{"compound": "Cu2PtNiAl4", "space_group": "Pmmm", "method": "MACE-MPA-0 (machine-learned potential)", "remark": "doubtful: it relaxed to a cell whose proportions differ from the given one's by over 8%", "mean atomic volume [Å^3/atom]": 13.3}
{"compound": "tetragonal Pd8TeS", "space_group": "#81", "method": "DFT (PBEsol)", "mean atomic volume [Å^3/atom]": 15.5}
{"compound": "orthorhombic silver gallium oxide", "space_group": "#33", "method": "rSCAN", "E_onset (α = 10 μm⁻¹) [eV]": 3.276, "reflectance R at λ = 589 nm [%]": 13.07, "optical constant n at 589 nm": 2.095, "extinction coefficient at 589 nm": 0.247, "optical constant n at 193 nm": 1.931, "extinction coefficient at 193 nm": 0.702}
{"compound": "rhombohedral Na4HgP2", "space_group": "#166", "system": "+1.5% uniaxial strain along [0001], other dimensions held", "method": "r2SCAN meta-GGA", "hole eff. mass (directional harmonic avg.) [mₑ]": 0.832, "strain energy [meV/atom]": 1.127, "uniaxial stress (tension positive) [GPa]": 0.870}
{"compound": "rhombohedral Al7N5As2", "space_group": "#160", "method": "r2SCAN meta-GGA", "D_calc [g/cc]": 3.687, "average nearest-neighbor distance ⟨dNN⟩ [Å]": 2.047, "a [Å]": 3.101, "c lattice constant [Å]": 66.33, "average nearest-neighbor distance at the 4-coordinate N site [Å]": 1.895}
{"compound": "orthorhombic Cd7Cu", "space_group": "#69", "method": "HSE06 hybrid DFT", "remark": "doubtful: it relaxed to a cell whose proportions differ from the given one's by over 8%", "N(E) within ~0.2 eV of EF [states/eV per atom]": 0.299}
{"compound": "orthorhombic CrRuP", "space_group": "#62", "system": "+2.4% biaxial strain in the (001) plane, other dimensions held", "method": "r2SCAN meta-GGA", "remark": "doubtful", "strain energy [meV/atom]": 18.07}
{"compound": "orthorhombic Zr4TiTaN6", "space_group": "#38", "system": "+2% biaxial strain in the (100) plane", "method": "SOGGA11", "N(E) within ~0.4 eV of EF [states/eV per atom]": 0.332}
{"compound": "C2H7NS", "space_group": "Cc", "method": "r²SCAN+rVV10", "effective mass of electrons [mₑ]": 1.21}
{"compound": "monoclinic C12H16CdN2S8", "space_group": "#12", "system": "-0.8% biaxial strain in the (010) plane", "method": "r²SCAN+D3(BJ)", "strain energy [meV/atom]": 0.176, "mean in-plane normal stress in the tension-positive convention [GPa]": -0.232}
{"compound": "trigonal UBi2O6", "space_group": "#164", "system": "+1% biaxial strain in the (0001) plane", "method": "HSE06 hybrid DFT", "calculated lowest direct bandgap [eV]": 3.170, "hole eff. mass (directional harmonic avg.) [mₑ]": 1.442}
{"compound": "C2Cl16Si6", "space_group": "P-1", "system": "at 3 GPa", "method": "r²SCAN+D3(BJ)-ATM", "effective mass of electrons [mₑ]": 1.03}